Computed values

compound; symmetry; method; result
rosickyite (sulphur); -; r2SCAN+rVV10; "hole band mass in a direction inclined at 9° to [001] 0.81 m_e; mh at 9° to the (100) plane normal 5.6 m_e"
Li4NiGeO6; C2; r2SCAN+U; "effective hole mass 9° away from the [101] direction 1.4 m_e; b-axis hole mass mh,b 2.3 m_e; effective hole mass 10° away from the [10−1] direction 16 m_e"
RbLaTiS4; P2_1/m; r2SCAN+rVV10; "b-axis hole mass mh,b 0.62 m_e; effective mass of holes at 18° to the a-axis 2.6 m_e; m* of holes at 18° from the normal to (001) 8.7 m_e"
RbBa(BF4)F2; P1; r²SCAN; "hole effective mass along [110] 4.2 m_e; hole effective mass along [1−10] 7.8 m_e"
RbYPuBr6; P-31c; r2SCAN+rVV10; basal-plane hole effective mass 38 m_e
K3LaGe2O7; P63/mmc; r²SCAN; basal-plane hole effective mass 2.2 m_e
LiHgO; C2/m; r2SCAN+rVV10; "mh at 20° to the (100) plane normal 0.75 m_e; hole band mass in a direction inclined at 20° to [001] 1.7 m_e; b-axis hole mass mh,b 1.9 m_e"
Rb2KScF6; I4/m; r²SCAN; "basal-plane hole effective mass 20 m_e; hole effective mass along c 43 m_e"